Simulation summary

| formula | case | functional | remark | bond length Hf-H [Å] | shortest bond length Hf-N [Å] | longest bond length Hf-N [Å] | shortest bond length Hf-O (to the surface) [Å] | longest bond length Hf-O (to the surface) [Å] | height above the adsorbate-free surface's top heavy atom [Å] |
|---|---|---|---|---|---|---|---|---|---|
| hydroxylated monoclinic HfO₂(-111) surface (2.3 terminal OH/nm², 2.3 bridging OH/nm²) | Hf atom (in C6H17HfN2; bonded to H and 2 N, and to 2 O of the surface) of the adsorbed product of the step O-Hf(NEtMe)3* → O-HfH(NEtMe)2* + MeN=CHMe (earlier: Hf(NEtMe)4 binds at O-H and loses NEtMe as HNEtMe), coverage = 0.76/nm2 | r²SCAN+rVV10 | the product may have lower forms | 1.95 | 2.06 | 2.17 | 1.90 | 2.14 | 0.7 |